When an O atom (bonded to 1 In and 2 Ga; 3.44 Å from the defect) at an O vacancy (charge 0; the missing O was bonded to 3 In and 1 Ga; nearest metals Ga at 1.8 Å, In at 2.0 Å, In at 2.0 Å, In at 2.8 Å and In at 3.6 Å) in amorphous In-Ga-O with In:Ga = 1:2 is calculated with DFT (r2SCAN) (remark: such values missed their lab check; a learned potential made the glass), the ¹⁷O quadrupole coupling constant (C_Q) is 4.40 MHz and the asymmetry η_Q of the quadrupole coupling tensor is 0.46. We ran HSE06 on r²SCAN geometries on an O atom (bonded to 1 Ga and 3 Zn; 3.19 Å from the defect) at an O vacancy holding one H (charge -1; as H on metal; the missing O was bonded to 1 Ga and 3 Zn; nearest metals Zn at 1.7 Å, Ga at 2.1 Å, Zn at 2.5 Å, Zn at 2.8 Å and In at 2.8 Å) in a-In–Ga–Zn–O with cation ratio In:Ga:Zn = 2:1:2 (remark: such values missed their lab check; a learned potential made the glass; it may ionize in a larger cell; metals trap two of the electrons, and in HSE06 such forms are almost never as stable as charge +1) and found that its ¹⁷O quadrupole coupling constant (C_Q) is 4.29 MHz. When an O atom (bonded to 2 In and 1 Ga; 2.89 Å from the defect) at an O vacancy holding one H (charge -1; as H on metal; the missing O was bonded to 1 In and 2 Ga; nearest metals Ga at 1.8 Å, In at 2.1 Å, Ga at 2.1 Å, Ga at 3.4 Å and Ga at 3.6 Å) in amorphous In-Ga-O with In:Ga = 1:5 is calculated with LAK on r²SCAN geometries (remark: such values missed their lab check; a learned potential made the glass; metals trap two of the electrons, and in HSE06 such forms are almost never as stable as charge +1), the ¹⁷O quadrupole coupling constant (C_Q) is 4.00 MHz. We ran HSE06 on r²SCAN geometries on an O atom (bonded to 1 In and 2 Ga; 3.37 Å from the defect) at an O vacancy (charge +2; the missing O was bonded to 2 In and 2 Ga; nearest metals In at 2.1 Å, Ga at 2.2 Å, In at 2.2 Å, Ga at 2.5 Å and Ga at 3.7 Å) in amorphous In-Ga-O with In:Ga = 2:1 (remark: such values missed their lab check; a learned potential made the glass) and found that its ¹⁷O quadrupole coupling constant (C_Q) is 3.15 MHz. We ran LAK on r²SCAN geometries on an O atom (bonded to 2 In and 2 Zn; 2.99 Å from the defect) at an O vacancy with one H 4.1 Å away (charge -1; as H on metal; the missing O was bonded to 2 Ga and 1 Zn; the metals nearest to the vacant site are In at 2.0 Å, In at 2.1 Å, In at 2.4 Å, Ga at 2.8 Å and Ga at 3.5 Å) in amorphous InGaZnO4 (remark: such values missed their lab check; a learned potential made the glass; it may ionize in a larger cell; metals trap two of the electrons, and in HSE06 such forms are almost never as stable as charge +1) and found that its ¹⁷O quadrupole coupling constant (C_Q) is -3.35 MHz. When an O atom (bonded to 2 In and 1 Ga; 3.76 Å from the defect) at interstitial H (charge +1; as a hydroxyl; nearest metals Zn at 2.3 Å, In at 2.4 Å, In at 2.6 Å, In at 2.7 Å and In at 3.5 Å) in a-In–Ga–Zn–O with cation ratio In:Ga:Zn = 3:2:1 is calculated with HSE06 on r²SCAN geometries (remark: such values missed their lab check; a learned potential made the glass), the ¹⁷O quadrupole coupling constant (C_Q) is 5.53 MHz. We ran HSE06 on r²SCAN geometries on an O atom (bonded to 1 Ga and 3 Zn; 2.96 Å from the defect) at an O vacancy (charge +2; the missing O was bonded to 1 Ga and 2 Zn; nearest metals Zn at 2.3 Å, Zn at 2.6 Å, Ga at 2.9 Å, Zn at 3.1 Å and Zn at 3.1 Å) in amorphous Ga-Zn oxide (Ga:Zn = 1:2) (remark: such values missed their lab check; a learned potential made the glass) and found that its ¹⁷O quadrupole coupling constant (C_Q) is -1.91 MHz. We ran DFT (r2SCAN) on an O atom (bonded to 4 In at 2.10 to 2.36 Å) in amorphous In-Ga-O with In:Ga = 3:1 (quenched structure 7, no defects) (remark: such values missed their lab check; a learned potential made the glass) and found that its ¹⁷O quadrupole coupling constant (C_Q) is -2.76 MHz and its asymmetry η_Q of the quadrupole coupling tensor is 0.70. When an O atom (bonded to 2 In and 1 Ga; 1.91 Å from the defect) at interstitial H (charge -1; as a hydroxyl; nearest metals Ga at 2.5 Å, In at 2.6 Å, In at 2.7 Å, In at 3.0 Å and In at 3.2 Å) in a-In–Ga–Zn–O with cation ratio In:Ga:Zn = 2:3:1 is calculated with HSE06 on r²SCAN geometries (remark: such values missed their lab check; a learned potential made the glass; it may ionize in a larger cell; metals trap two of the electrons, and in HSE06 such forms are almost never as stable as charge +1), the ¹⁷O quadrupole coupling constant (C_Q) is 3.70 MHz. We ran HSE06 on r²SCAN geometries on an O atom (bonded to 2 In and 2 Zn; to 3 In and 1 Zn without the defect; 3.51 Å from the defect) at interstitial H (charge -1; as a hydroxyl; nearest metals Zn at 2.5 Å, Zn at 2.6 Å, In at 2.8 Å, Ga at 3.0 Å and In at 3.2 Å) in a-In–Ga–Zn–O with cation ratio In:Ga:Zn = 2:1:3 (remark: such values missed their lab check; a learned potential made the glass; it may ionize in a larger cell; metals trap two of the electrons, and in HSE06 such forms are almost never as stable as charge +1; includes a lasting rearrangement of the glass) and found that its ¹⁷O quadrupole coupling constant (C_Q) is -2.61 MHz. We ran LAK on r²SCAN geometries on an O atom (bonded to 1 In, 1 Ga and 2 Zn; 3.21 Å from the defect) at an O vacancy holding one H (charge -1; as H on metal; the missing O was bonded to 1 In, 1 Ga and 2 Zn; nearest metals Ga at 2.0 Å, Zn at 2.1 Å, Zn at 2.1 Å, In at 2.5 Å and Ga at 3.3 Å) in a-In–Ga–Zn–O with cation ratio In:Ga:Zn = 3:1:2 (remark: such values missed their lab check; a learned potential made the glass; it may ionize in a larger cell; metals trap two of the electrons, and in HSE06 such forms are almost never as stable as charge +1) and found that its ¹⁷O quadrupole coupling constant (C_Q) is -2.45 MHz. We ran LAK on r²SCAN geometries on an O atom (bonded to 1 In, 1 Ga and 1 Zn; 3.42 Å from the defect) at interstitial H (charge -1; as a hydroxyl; nearest metals Zn at 2.4 Å, Ga at 2.6 Å, Zn at 2.6 Å, Ga at 2.7 Å and Zn at 2.8 Å) in amorphous In-Ga-Zn oxide (In:Ga:Zn = 1:1:4) (remark: such values missed their lab check; a learned potential made the glass; the structure isn't a minimum in HSE06; it may ionize in a larger cell; metals trap two of the electrons, and in HSE06 such forms are almost never as stable as charge +1; includes a lasting rearrangement of the glass) and found that its ¹⁷O quadrupole coupling constant (C_Q) is 4.82 MHz.